With PET-OMAD-S (machine-learned potential), we obtain for trigonal Bi$_2$GaIn [No. 156] an atomic volume of 34.8 Å^3/atom.
Calculations on rhombohedral AlIn$_4$P$_5$ [No. 160] (-2% uniaxial strain along [0001]) with PBEsol yield a mean transverse strain ε$_{trans}$ of 0.486 %.
With SevenNet-0 (machine-learned potential), we obtain for tetragonal Nb$_2$ZrHfO$_8$ [No. 115] (+1.5% biaxial strain in the (001) plane) an atomic volume of 11.6 Å^3/atom.
Calculations on monoclinic HgCd$_4$Mg$_3$Se$_8$ [No. 6] (+2% biaxial strain in the (010) plane, other dimensions held) with SevenNet-0 (machine-learned potential) yield an E(ε) − E(0) of 6.851 meV/atom and an average of the two in-plane principal stresses (tension taken as positive) of 1.829 GPa.
Calculations on W3MoO12 [Pmm2] (+3% uniaxial strain along [010], other dimensions held) with PBEsol yield a uniaxial normal stress (compression negative) of 9.654 GPa.
With PBE+D3, we obtain for double perovskite Cs2CuBiCl6 [Fm-3m] (at 8 GPa) an electron effective mass m* of 0.38 m0.
Calculations on rhombohedral SnSi$_7$C$_8$ [No. 160] (+1.2% shear strain between [0001] and [1-100]) with GFN1-xTB (tight binding) yield an electron effective mass m* of 0.81 m0.
Calculations on orthorhombic Hf$_3$Si$_3$N$_8$ [No. 44] with PET-OMat-S+D3(BJ) (machine-learned potential) yield a bulk modulus K of 160 GPa.